MgSn5O6 (P4mm, #99) by PBE+D3(BJ) -> enthalpy of formation -1.51 eV atom⁻¹
Cs2CaH2Cl2 (P4/mmm, #123) by WC -> hole effective mass (harmonic mean over directions) 3.514 m0
WMo2N3 (P-6m2, #187), (11-20) in-plane biaxial strain of +2% by rSCAN -> electronic density of states near the Fermi level (within about 0.4 eV) 0.483 states/eV per atom
WMo3S8, sheet, uniaxial strain ε_xx = +4.5%, x ∥ shortest lattice vector by PBE -> electron effective mass m* 0.38 m0
ZrWC (P3m1, #156) by r²SCAN -> electronic density of states near the Fermi level (within about 0.2 eV) 0.326 states/eV per atom, mean Fermi velocity ⟨v_F⟩ 2.229 10⁵ m/s, Hill shear modulus 104.4 GPa, Hill-averaged Young's modulus 272.3 GPa, stiffness matrix element C11 399.7 GPa, stiffness matrix element C12 153.2 GPa
GaAlN2 (R-3m, #166), pressurized to 6 GPa by PBEsol -> total (electronic + ionic) dielectric constant 26.5
LiCuO2 (R-3m, #166) by LDA (VWN) (remark: not the ground state) -> net magnetic moment μ 0.00 Bohr magnetons per atom
Pb3ZrTi2O9 (Pm, #6), +3.6% biaxial strain parallel to (001), zero out-of-plane strain by PBEsol -> average distance from each atom to its closest neighbor 2.022 angstrom, minimum distance from O to its nearest neighbors 1.747 angstrom, longest O bond length in the first coordination shell 2.269 angstrom
Nb2WMo (Cmm2, #35), uniaxial strain ∥ [100]: +0.8% by PBE -> longest Mo bond length in the first coordination shell 3.253 angstrom, strain averaged over the two transverse directions -0.234 %
Ga3AlN4 (P-43m, #215), uniaxial strain ∥ [111]: +0.5% by SevenNet-0+D3(BJ) (machine-learned potential) -> mean atomic volume 11.3 Å³/atom
rutile NbO2 by PBEsol -> electronic density of states near the Fermi level (within about 0.2 eV) 0.523 states/eV per atom
In3Al2BP6 (Cm, #8) by AM05 -> mean atomic volume 21.4 Å³/atom